Computed values

r²SCAN+rVV10 run on ordered GeSe0.75S0.25 (R3m, no. 160) finished: enthalpy of formation = -0.19 eV/atom
r²SCAN+rVV10 run on SOF2 (Pmn21) finished: enthalpy of formation = -1.63 eV/atom
HSE06 run on orthorhombic ZnAs finished: enthalpy of formation = -0.21 eV/atom
HSE06 run on LaGa3O6 (C2/c, no. 15) finished: enthalpy of formation = -2.38 eV/atom
r2SCAN run on Cu4AlS5 (I-4) finished: enthalpy of formation = -0.56 eV/atom
r²SCAN+U run on K4CaCu2O4 (P41212, no. 92) finished: enthalpy of formation = -1.50 eV/atom
r2SCAN run on Bi3SbAs2 (Cm, no. 8) finished: enthalpy of formation = -0.01 eV/atom
r2SCAN run on FePtSb2Te2 (P21, no. 4) finished: enthalpy of formation = -0.24 eV/atom
r2SCAN run on Mo5SiAs2 (I4/mcm, no. 140) finished: enthalpy of formation = -0.16 eV/atom
r²SCAN+rVV10 run on AgC4N3 (Ima2, no. 46) finished: enthalpy of formation = 0.51 eV/atom
r2SCAN run on ZrAg2 (I4/mmm, no. 139) finished: enthalpy of formation = -0.05 eV/atom
r2SCAN run on Sr4Zr3O10 (Pbca, no. 61) finished: enthalpy of formation = -3.52 eV/atom
HSE06 run on AgAs2 (Pca21, no. 29) finished: enthalpy of formation = 0.02 eV/atom
r2SCAN run on Ca2Y6BiSe7 (Fm-3m, no. 225) finished: enthalpy of formation = -1.96 eV/atom
r²SCAN+rVV10 run on K2PbTeCl2 (I4/mmm, no. 139) finished: enthalpy of formation = -1.59 eV/atom
r2SCAN run on K2Tl2Al3Si3O12Cl (P23) finished: enthalpy of formation = -2.75 eV/atom
r2SCAN run on MgSnVO3F3 (P21, no. 4) finished: enthalpy of formation = -2.87 eV/atom
HSE06 run on BaSnIr2O6 (Cmcm, no. 63) finished: enthalpy of formation = -1.45 eV/atom
r2SCAN run on YSc2N3 (P-3m1, no. 164) finished: enthalpy of formation = -2.05 eV/atom
r²SCAN+U run on Cu2FeO2(BO3) (P21/c) finished: enthalpy of formation = -1.57 eV/atom
r²SCAN+rVV10 run on V6SiAs (F4132, no. 210) finished: enthalpy of formation = -0.54 eV/atom
HSE06 run on Mg3As2I12 (P622, no. 177) finished: enthalpy of formation = -0.68 eV/atom
r²SCAN+rVV10 run on CsCu2Br3 (Cmcm, no. 63) finished: enthalpy of formation = -0.93 eV/atom
r2SCAN run on Sc6WO12 (R-3) finished: enthalpy of formation = -3.50 eV/atom [expt.: formation enthalpy -6577.2 kJ/mol]